We ran harmonic transition-state theory on rev-vdW-DF2 on MoO(NH3)Cl2* dissociation to MoOCl2* + NH3* on β-Mo2N(001) (Mo/N termination) (remark: this method missed its lab check on barriers) and found that its log10 of the forward rate constant in s⁻¹ at 200 °C is 6.4, its log10 of the forward rate constant in s⁻¹ at 300 °C is 7.4 and its log10 of the forward rate constant in s⁻¹ at 400 °C is 8.1. When CH3CH(CH)NCHCNC(CH2)CH2* + O* → CH3CH(C)NCHCNC(CH2)CH2* + OH* on Ni(111) is calculated with harmonic transition-state theory on rev-vdW-DF2 (remark: this method missed its lab check on barriers), the log10 of the forward rate constant in site⁻¹ s⁻¹ at 200 °C and unit coverages is 0.2, the log10 of the forward rate constant in site⁻¹ s⁻¹ at 300 °C and unit coverages is 2.5, the log10 of the forward rate constant in site⁻¹ s⁻¹ at 400 °C and unit coverages is 4.1 and the log10(k_rev/s⁻¹) at 300 °C, per site at unit coverages is 3.1.